DFT results

[r²SCAN] Ni3Sb2S2 [I213]: elastic constant (C11) = 121 GPa, elastic constant (C12) = 61.4 GPa, elastic constant (C44) = 23.9 GPa
[r²SCAN] Ni2Rh2Zn [C2/m]: elastic constant (C11) = 334 GPa, elastic constant (C12) = 181 GPa, elastic constant (C13) = 126 GPa, elastic constant (C22) = 273 GPa, elastic constant (C23) = 160 GPa, elastic constant (C33) = 320 GPa
[r²SCAN] ordered Cs0.5Na0.5H [P4/nmm]: elastic constant (C11) = 22.2 GPa, elastic constant (C12) = 19.7 GPa, elastic constant (C13) = 3.5 GPa, elastic constant (C33) = 30.0 GPa, elastic constant (C44) = 6.4 GPa, elastic constant (C66) = 20.5 GPa
[r2SCAN+rVV10] C24H28O11S2 [C2]: elastic constant (C44) = 5.0 GPa, elastic constant (C55) = 5.7 GPa, elastic constant (C66) = 4.4 GPa, elastic constant (C15) = 2.9 GPa, elastic constant (C25) = -1.3 GPa, elastic constant (C35) = 2.4 GPa
[r2SCAN+rVV10] triclinic NbS3: elastic constant (C44) = 23.2 GPa, elastic constant (C55) = 8.9 GPa, elastic constant (C66) = 34.7 GPa, elastic constant (C14) = 0.5 GPa, elastic constant (C15) = -0.1 GPa, elastic constant (C16) = -0.2 GPa
[r²SCAN] GaTa5P2 [I4/mcm]: elastic constant (C11) = 354 GPa, elastic constant (C12) = 150 GPa, elastic constant (C13) = 140 GPa, elastic constant (C33) = 389 GPa, elastic constant (C44) = 127 GPa, elastic constant (C66) = 124 GPa
[r2SCAN+U] MoGa2MnO6 [C2/c]: elastic constant (C44) = 70.5 GPa, elastic constant (C55) = 60.9 GPa, elastic constant (C66) = 44.3 GPa, elastic constant (C15) = -1.3 GPa, elastic constant (C25) = 10.2 GPa, elastic constant (C35) = -6.4 GPa
[r²SCAN] langasite-type NbGa3Ba3Si2O14: elastic constant (C11) = 150 GPa, elastic constant (C12) = 64.3 GPa, elastic constant (C13) = 74.3 GPa, elastic constant (C33) = 170 GPa, elastic constant (C44) = 57.2 GPa, elastic constant (C14) = -4.5 GPa
[r²SCAN] AlCu3Nb2 [P63/mmc]: elastic constant (C11) = 272 GPa, elastic constant (C12) = 136 GPa, elastic constant (C13) = 115 GPa, elastic constant (C33) = 298 GPa, elastic constant (C44) = 88.0 GPa
[r2SCAN+rVV10] TaRbSBr4 [C2]: elastic constant (C46) = 0.8 GPa
[r²SCAN] In2Ir2RhMgY3 [Amm2]: elastic constant (C11) = 130 GPa, elastic constant (C12) = 87.8 GPa, elastic constant (C13) = 96.4 GPa, elastic constant (C22) = 150 GPa, elastic constant (C23) = 85.1 GPa, elastic constant (C33) = 146 GPa
[r²SCAN] Pd3MnGe2 [Pnma]: elastic constant (C44) = 61.0 GPa, elastic constant (C55) = 53.6 GPa, elastic constant (C66) = 61.2 GPa
[r²SCAN] KHS2O7 [P21/c]: elastic constant (C44) = 9.9 GPa, elastic constant (C55) = 11.3 GPa, elastic constant (C66) = 8.0 GPa, elastic constant (C15) = -1.1 GPa, elastic constant (C25) = 3.8 GPa, elastic constant (C35) = 3.9 GPa
[r²SCAN] Na2B29 [Imm2]: elastic constant (C11) = 389 GPa, elastic constant (C12) = 35.1 GPa, elastic constant (C13) = 97.4 GPa, elastic constant (C22) = 375 GPa, elastic constant (C23) = 43.2 GPa, elastic constant (C33) = 436 GPa
[r²SCAN] cubic Pu2O3: elastic constant (C11) = 173 GPa, elastic constant (C12) = 101 GPa, elastic constant (C44) = 52.1 GPa
[r2SCAN+rVV10] CuLaSrSeS2 [Cmcm] (remark: elastically unstable): elastic constant (C11) = 122 GPa, elastic constant (C12) = 35.7 GPa, elastic constant (C13) = 19.4 GPa, elastic constant (C22) = 64.2 GPa, elastic constant (C23) = 30.7 GPa, elastic constant (C33) = 92.9 GPa